First-principles data

We ran r²SCAN+D3(BJ) on Mg₂CaI₆ [C2/m, No. 12] and found that its calculated electronic band gap is 4.0 eV. When B2 NiAl (+6.75% shear deformation between [001] and [110]) is calculated with DFT (r2SCAN), the lowest optical phonon frequency at Γ (imaginary shown as negative) is 265.1 1/cm. When Sc3Ni2Hg [P4/mmm] (on the lattice of Sc3Ni2Zn) is calculated with LDA (VWN), the density of states within about 0.2 eV of the Fermi energy is 0.746 states/eV per atom. When TiPdZn₂ [Pmmn, No. 59] is calculated with hybrid DFT (HSE06), the calculated electronic band gap is 0.0 eV. When CdV₂O₆ [C2/m, No. 12] (in the ZnV₂O₆ lattice) is calculated with DFT-PBEsol, the average nearest-neighbor distance ⟨d_NN⟩ is 1.753 Å and the mean distance between the cadmium site and the 4 closest atoms is 2.230 Å. When unstrained Ag3Sb (phase not stated) is measured, the band gap is 0 eV (metallic, no gap). We ran hybrid DFT (HSE06) on Ag₃Sb [Pmmn, No. 59] (+2.25% (010) biaxial strain) and found that its calculated electronic band gap is 0.0 eV. When YSbO₃ [R3m, No. 160] (in the InSbO₃ lattice) is calculated with DFT (r2SCAN), the average nearest-neighbor distance ⟨d_NN⟩ is 2.003 Å and the mean distance between the yttrium site and the 6 closest atoms is 2.207 Å. When BeCdZn₂Se₄ [R3m, No. 160] is calculated with DFT-PBEsol, the electron band mass is 0.11 m_e. We ran DFT (r2SCAN) on Al₂LaPtGa [I4mm, No. 107] and found that its density of states within about 0.2 eV of the Fermi energy is 0.461 states/eV per atom, its Drude plasma energy ħω_p averaged over directions is 4.373 eV, its free-carrier plasma energy in the ab plane is 4.709 eV, its Drude plasma energy ħω_p along the c axis is 3.609 eV, its (ρλ)_avg over directions is 15.29 10⁻¹⁶ Ω m² and its ab-plane ρ × λ is 13.36 10⁻¹⁶ Ω m². We ran HSE06+D3(BJ) on TaPt₂S₅Te [Cm, No. 8] and found that its calculated electronic band gap is 0.0 eV. When CaRu₂BGe₂ [P4/mmm, No. 123] is calculated with PET-OMAD-S (machine-learned potential), the bulk elastic modulus is 140 GPa. We ran BEEF-vdW on L12 ZrPt₃ and found that its lowest optical phonon frequency at Γ (imaginary shown as negative) is 107.1 1/cm. When BaSrSbF [P4/nmm] is calculated with DFT (LDA), the calculated electronic band gap is 0.9 eV. Experimentally, BiVO4 (phase not stated) has a refractive index of 2.45 (single crystal, at 670 nm, mean refractive index). We ran DFT (r2SCAN) on tetragonal scheelite BiVO₄ and found that its direction-averaged optical dielectric constant is 6.457, its static refractive index n(0) averaged over directions is 2.541 and its birefringence (n_e − n_o) is -0.200. When AgAl₃Bi₂Te₂ [P4̄m2, No. 115] is calculated with DFT (r2SCAN), the electron band mass is 0.05 m_e. We ran DFT (LDA) on La₃SnO [Pm3̄m, No. 221] (-1.6% (001) biaxial strain) and found that its volume is 24 A^3/atom. When Nb10SnPb [C2/m] is calculated with BEEF-vdW, the volume is 19 A^3/atom. We ran DFT (r2SCAN) on RuSn₂ [I4/mcm, No. 140] (ε_biax = +1.6% in the (100) plane, all other strains zero) and found that its density of states within about 0.2 eV of the Fermi energy is 0.608 states/eV per atom, its total energy per atom referenced to zero strain is 9.234 meV per atom and its average of the two in-plane principal stresses (tension taken as positive) is 4.495 GPa. When CdAgScTe₃ [P1, No. 1] is calculated with DFT-PBEsol (remark: doubtful), the ε_s is 12. When Gd₃TiO [P4̄m2, No. 115] is calculated with MACE-MPA-0 (machine-learned potential), the volume is 23 A^3/atom. When AuSbAs [P3m1, No. 156] is calculated with SevenNet-l3i5 (machine-learned potential) (remark: without LO-TO splitting), the ω_max(Γ) is 132 1/cm. We ran HSE12+SOC on Ca6PtAg [Amm2] (+2.25% uniaxial strain along [010]) and found that its density of states within about 0.2 eV of the Fermi energy is 0.541 states/eV per atom, its total energy per atom referenced to zero strain is 0.973 meV per atom and its uniaxial stress σ (positive in tension) is 0.482 GPa. When Sr2In2O2Te3 [C2/m] (on the lattice of Sr2Bi2O2Te3) is calculated with hybrid DFT (HSE06), the calculated smallest direct gap is 1.303 eV. When Nb₄N₅ [I4/m, No. 87] (uniaxial strain ε = +0.75% along [100]) is calculated with DFT (LDA), the density of states within about 0.2 eV of the Fermi energy is 0.225 states/eV per atom. When NbFePt2 [P4/mmm] (on the lattice of NbZnPt2) is calculated with LDA (VWN), the density of states within about 0.2 eV of the Fermi energy is 0.871 states/eV per atom, the average v_F is 2.117 10⁵ m/s, the spin polarisation near the Fermi level is -71.78 % and the maximum local spin moment is 1.673 Bohr magnetons. We ran WC on CoGeN2 [P63/mmc] (remark: without LO-TO splitting) and found that its ω_max(Γ) is 695 1/cm. When Ba₃Sc₂S₆ [I4/mmm, No. 139] (in the Ba₃Lu₂S₆ lattice) is calculated with r²SCAN+D3(BJ) (remark: without LO-TO splitting), the ω_max(Γ) is 412 1/cm. We ran DFT-PBEsol on FrTlBr₂ [R3̄m, No. 166] and found that its volume is 42 A^3/atom. We ran r²SCAN+SOC on CaLaRhPd [C2, No. 5] and found that its density of states within about 0.4 eV of the Fermi energy is 0.352 states/eV per atom. We ran DFT (LDA) on Hf₃S₂Se₂Te₂ [P3m1, No. 156] and found that its formation energy per atom is -1.3 eV/atom. We ran DFT-PBEsol on NaCa₄B₃N₆ [Im3̄m, No. 229] and found that its formation energy per atom is -1.2 eV/atom. When TaTiB₄ [P6/mmm, No. 191] is calculated with r²SCAN+rVV10, the volume is 9 A^3/atom.